Simulation summary

compound & space group & system & theory & remark & A$_{iso}$(¹³C) [MHz] & b(¹³C) (where A∥ = a + 2b) [MHz] & net spin within the atom's Voronoi cell [electrons] \\
\hline
4H-SiC & P63mc & Si on C's site next to interstitial O, 4H polytype, charge +1, spin 1/2, on the quasi-cubic site of C, about C1 symmetry, nucleus: C with 4 Si at 1.86 to 1.90 Å, 3.08 Å from the atom with the most spin, mean of 2 alike & PBEsol on HSE06 geometries & this charge is never the stable one & 11.7 & 3.00 & 0.030 \\
C & Fd-3m & Pd on C's site, charge -1, spin 3/2, about Td symmetry, nucleus: C with 4 C at 1.52 to 1.55 Å, 3.93 Å from the atom with the most spin, mean of 12 alike & PBEsol on HSE06 geometries & - & 13.2 & 1.17 & 0.030 \\